Simulation summary

Q: What does DD-RSH-CAM give for the In_C defect in silicon carbodiimide nitride (Si2CN4) (Aea2) (remark: a charge may not be stable; the carriers may be the host's own; this method missed its lab check)?
A: The transition level above valence band (+3/+2) is 0.18 eV, the transition level below conduction band (+3/+2) is 7.28 eV, the transition level above valence band (-1/-2) is 5.45 eV, the transition level below conduction band (-1/-2) is 2.01 eV, the transition level above valence band (-2/-3) is 5.61 eV and the transition level below conduction band (-2/-3) is 1.85 eV.

Task: estimate the LAK on r²SCAN geometries result for an O atom (bonded to 2 In and 1 Ga; 3.61 Å from the defect) at interstitial H (charge -1; as a hydroxyl; nearest metals Ga at 2.3 Å, In at 2.7 Å, In at 2.8 Å, In at 2.9 Å and In at 3.1 Å) in amorphous indium gallium oxide with an atomic In:Ga ratio of 3:1 (remark: such values missed their lab check; a learned potential made the glass; metals trap two of the electrons, and in HSE06 such forms are almost never as stable as charge +1; includes a lasting rearrangement of the glass).
Answer: quadrupole coupling C_Q of ¹⁷O 4.39 MHz

Q: What does rev-vdW-DF2//r²SCAN+rVV10 give for the ligand transfer F* + B(CH3)3 → CH3* + BF(CH3)2, which hands CH3 to a top Hf atom (originally bonded to 6 F) on a-HfF4 (1.39 nm² cell) (remark: r2SCAN+rVV10 missed its lab check on barriers; a lower path may exist; one site of one small amorphous model)?
A: The activation barrier (from the adsorbed state) is 0.73 eV, the transition-state energy (relative to the separated reactants) is 0.36 eV, the reverse barrier (from the adsorbed products) is 0.09 eV and the overall barrier (largest rise from any state to a later one, desorption included) is 1.14 eV.

Q: What does r²SCAN ΔSCF on HSE06 geometries give for an O atom (bonded to 4 Ga at 1.85 to 2.17 Å; 5.0 Å from the defect's centre; 3.4 Å into the β-Ga2O3 from the interface) at an O vacancy (charge 0; 3.1 Å into the β-Ga2O3 from the interface) in a stack of amorphous Al2O3 film on a β-Ga2O3(-201) substrate (remark: atoms' shifts narrowly missed their lab check; one small model of the interface; the glass has partly ordered)?
A: The core-level O 1s binding-energy shift (relative to the mean line inside the β-Ga2O3 without the defect) is 0.04 eV.

Task: estimate the r²SCAN+rVV10 result for (Ca, Ti)-codoped w-AlN with Ca on 8.33% and Ti on 8.33% of cation sites ((0001) film at +1% biaxial strain, one quasi-random Al40Ca4Ti4N48 cell, lowest unconstrained path found for polarization reversal in 48 formula units).
Answer: volume per cation site (at the transition state) 22.48 Å³, c/a ratio (at the transition state) 1.567 and computed band gap (at the transition state) 2.09 eV

Q: What does HSE06+rVV10 on r²SCAN+rVV10 geometries give for one Au atom on free-standing monolayer 1T-ZrS2 with one S vacancy in the upper face (remark: the same calculation in r2SCAN+rVV10 missed its lab check)?
A: The energy relative to an adatom on the pristine sheet (at the transition state for passing through) is 0.09 eV.

Task: estimate the rev-vdW-DF2 result for the reaction cyclo[C(CC)CHCHCHCH]* → CHCHCHCHCCC* on Mo(110) precovered with 10.7 O per nm² (1.12 nm² cell) (remark: not checked against measurements; the layer rearranges into a higher form than its reference, and a lower one may exist; the layer has a lower arrangement that the search missed).
Answer: reaction energy (each species adsorbed separately) 0.55 eV

Q: What does r²SCAN+rVV10 give for tetrakis(dimethylamino)hafnium (TDMAH) on clean rhenium (0001) (coverage 0.95 per nm², intact)?
A: The shortest bond from adsorbate N to surface Re is 2.31 Å, the largest change in Hf-N bond length on adsorption is 0.097 Å, the largest change in C-H bond length on adsorption is 0.016 Å and the largest change in C-N bond length on adsorption is 0.015 Å.

Task: estimate the r²SCAN ΔSCF on r²SCAN+rVV10 geometries result for a surface Si atom (bonded to 3 C, and to Cl of the adsorbate; 0.2 Å below the adsorbate-free surface's top heavy atom; one of 2 alike) beside reacted SiCl4 (split into Cl3Si (on C and Si) and Cl (on Si)) on clean (11-20) surface of the 4H polytype of SiC (coverage 0.93 per nm²) (remark: its lab check passed, but had no case like this; other products may be lower).
Answer: core-level Si 2p3/2 binding energy (from the vacuum level of the adsorbate-free surface, calibrated to one measured line) 105.84 eV, core-level Si 2p3/2 binding-energy shift (relative to the substrate's own line) 0.31 eV, initial-state part of the Si 2p3/2 shift (relative to the substrate's own line) 0.20 eV and final-state (screening) part of the Si 2p3/2 shift (relative to the substrate's own line) 0.11 eV

Q: What does r²SCAN+rVV10 give for a Si atom (bonded to 3 H and Si; one of 2 alike) of intact adsorbed Si2H6 on amorphous HfO2 bearing 6.7 fluorine atoms per square nanometer (coverage 0.84 per nm²) (remark: one small patch, and a learned potential made the glass; the surface is metastable, as it has a lower form)?
A: The shortest bond length Si-H is 1.48 Å, the longest bond length Si-H is 1.50 Å, the bond length Si-Si is 2.34 Å and the height above the adsorbate-free surface's top heavy atom is -0.5 Å.

Q: What does RPBE//r²SCAN+rVV10 give for the reaction HCl(g) → HCl(surface, split or whole) on AlN(0001) surface precovered with 3/4 ML NH2 and 1/4 ML NH3 atop Al, with 6.0 HCl per nm² then adsorbed (1.00 nm² cell) (remark: not checked against measurements; the polar slab has an unscreened field)?
A: The mean reaction energy (from zero up to this coverage) is -0.97 eV and the mean reaction energy (from 4.0 per nm² up to this coverage) is -1.05 eV.

Q: What does HSE06 on r²SCAN geometries give for an O atom (of a hydroxyl; neighbours In at 2.24 Å (which has 3 O), In at 2.29 Å (5 O), In at 2.33 Å (7 O); H at 0.994 Å; 0.99 Å from the defect) at interstitial H (charge -1; as a hydroxyl; nearest metals In at 2.6 Å, In at 2.6 Å, In at 2.6 Å, Ga at 2.8 Å and In at 2.9 Å) in amorphous indium gallium oxide with an atomic In:Ga ratio of 2:1 (remark: such values missed their lab check; a learned potential made the glass; it may ionize in a larger cell; metals trap two of the electrons, and in HSE06 such forms are almost never as stable as charge +1)?
A: The quadrupole coupling C_Q of ¹⁷O is -4.54 MHz and the field-gradient asymmetry η is 0.11.